Computed values

## TaNb2SiC4 in P3m1
DFT-PBEsol results
remark: without LO-TO splitting
highest optical phonon frequency at Γ: 698 cm^-1

## Pd2AgGa in I4/mmm
DFT-r2SCAN results
remark: without LO-TO splitting
highest optical phonon frequency at Γ: 207 cm^-1

## LaLi5F8 in I-4m2
DFT-PBEsol results
remark: without LO-TO splitting
highest optical phonon frequency at Γ: 536 cm^-1

## LaNiRuSn2 in I-4m2
DFT-HSE06 results
remark: without LO-TO splitting
highest optical phonon frequency at Γ: 247 cm^-1

## Sc4Bi2AsTe in Cmmm
DFT-HSE06 results
remark: without LO-TO splitting
highest optical phonon frequency at Γ: 260 cm^-1

## Zr2MgIn in I4/mmm
DFT-PBEsol results
remark: without LO-TO splitting
highest optical phonon frequency at Γ: 280 cm^-1

## PbSnSSe in R3m
DFT-r2SCAN results
remark: without LO-TO splitting
highest optical phonon frequency at Γ: 185 cm^-1

## HgZn8 in I4/mmm
DFT-PBEsol results
remark: without LO-TO splitting
highest optical phonon frequency at Γ: 166 cm^-1

## Y2CuSn in P4/mmm
DFT-PBEsol results
remark: without LO-TO splitting
highest optical phonon frequency at Γ: 202 cm^-1

## CdO2 in Pa-3, on the lattice of ZnO2
DFT-PBEsol results
remark: without LO-TO splitting
highest optical phonon frequency at Γ: 1037 cm^-1

## Al4N3P in P3m1, 3 GPa
DFT-PBEsol results
remark: without LO-TO splitting
highest optical phonon frequency at Γ: 759 cm^-1

## CsRbSe in F-43m
DFT-PBEsol results
remark: without LO-TO splitting
highest optical phonon frequency at Γ: 94 cm^-1